| Compound | Symmetry | Case | Theory | Remark | Result |
|---|---|---|---|---|---|
| TlGaBi2 | P4/mmm, #123 | (001) in-plane biaxial strain of +2%, no out-of-plane cell relaxation | PBEsol | doubtful | density of states N(E) averaged over approximately EF ± 0.2 eV 0.453 states/eV per atom; Fermi-surface average of vF 6.257 10⁵ m/s; energy relative to the unstrained structure 6.880 meV/atom |
| VFe6Ge6 | P6/mmm | - | PBE | - | cell volume per atom 13.4 A^3/atom |